Calculated properties

According to r2SCAN+D3(BJ), Al$_2$YLaO$_6$ (R32) (uniaxially strained by +3.6% along [11-20], zero transverse strain) (remark: without LO-TO splitting) has a top optical phonon of 740 cm-1. At the DFT (PBEsol) level, Zr2CaBaO6 (#123) (remark: doubtful: it includes the strain energy of another functional's geometry) shows an energy of formation of -3.27 eV/atom. According to DFT (PBE), Al$_2$InSc$_2$N$_5$ (R-3m) (+3% shear deformation between [11-20] and [1-100]) has a calculated band gap of 0.85 eV. At the PBE+U level, PbNi$_3$TeO$_8$ (Fdd2) shows a lattice constant a of 5.182 Å, a lattice constant b of 10.05 Å and a lattice constant c of 27.07 Å. At the HSE06 hybrid DFT level, a 2D sheet of GeP (+0.75% equibiaxial in-plane strain) shows an ionization energy of 6.08 eV. According to r2SCAN meta-GGA, NaRb3H4 (Fmm2) has a volume of 24.3 Å³/atom. According to SCAN, SiPb (I-4m2) has an energy of formation of 0.60 eV/atom. According to DFT (PBE), β-NaS (uniaxially strained by -0.5% along [0001]) has a mean transverse strain of 0.061 %. At the PBE+U level, GdLaCo10 (Pmmm) shows a lattice constant a of 3.938 Å, a lattice constant b of 4.985 Å and a lattice constant c of 8.697 Å. According to r2SCAN meta-GGA, Ti$_5$HfSi$_6$ (Pmmm) (pressurized to 10 GPa) has a density of states within about 0.4 eV of the Fermi level of 0.494 states/eV per atom. According to SevenNet-0 (machine-learned potential), BaPbZr2O6 (Pmm2) (remark: without LO-TO splitting) has a top optical phonon of 750 cm-1. At the rigid-ion Morse (force field) level, Ba2SnTiO6 (Fm-3m) shows an energy relative to the P4/mmm structure of -6.86 meV/atom. According to DFT-LDA, ScGa2AlO6 (R3) has a lowest optical phonon at the zone centre (negative if imaginary) of 179.5 cm⁻¹. According to HSEsol, a 2D sheet of Zr$_3$S$_5$Te (remark: doubtful: the step to a band edge, which was taken from another method's bands, may not hold here) has a calculated smallest direct gap of 0.749 eV. At the DFT (PBE) level, WHf$_2$SiO$_8$ (Pm) shows a density of states within about 0.4 eV of the Fermi level of 0.230 states/eV per atom. According to RPBE, a sheet of InSbSe3 has a calculated band gap of 0.74 eV.